First-principles data

1. Cu on the Ni site at the (011) twin boundary in MnP-type NiSi, substitutional at a Ni site 3.1 Å from the GB plane, one solute per 0.66 nm²: r2SCAN meta-GGA (remark: not checked against measurements) segregation energy from a substitutional site in bulk NiSi (negative if bound) 0.00 eV